Calculated properties

* YFeCd5 (space group P4/mmm, #123), (110) biaxial strain, ε = -1.6%: DFT (PBEsol) (remark: not the ground state) net magnetic moment 0.00 μB/atom
* Ni3PtCu4 (space group P2/m): DFT (r2SCAN) formation energy -0.01 eV/atom